Simulation summary

r²SCAN+rVV10 predicts that the reaction Mo(cht)(CO)2* + H2 → Mo(cht)(CO)2(H2) (which leaves the surface) on amorphous Si$_{3}$N$_{4}$ slab with coverages of 4.3 NH$_{2}$ nm⁻² and 4.3 NH nm⁻², holding the Mo(cht)(CO)$_{2}$ fragment left when Mo(cht)(CO)$_{3}$ loses CO (in-plane cell area 1.16 nm²) (remark: one patch of a glass that a learned potential made; the slab has a lower form) has a Mo–H separation at the saddle point for the bond that forms of 2.32 Å, a Mo–N separation at the saddle point for the bond that breaks of 2.89 Å, a lower limit on the imaginary-mode wavenumber at the TS of 175 cm⁻¹ and a ZPE correction to E$_{TS}$ (reference: separated reactants) of 0.08 eV.